Simulation summary

| Formula | Symmetry | Method | Computed energy band gap [eV] |
|---|---|---|---|
| MoHf₂N₃ | I4/mmm, No. 139 | PBE | 0.0 |
| Al₃InO₆ | R3, No. 146 | PBE | 3.8 |
| Ba3Pb3Nb4S16 | C2/m | HSE06@PBE | 2.4 |
| 3R-copper indium oxide | - | HSE03 | 1.5 |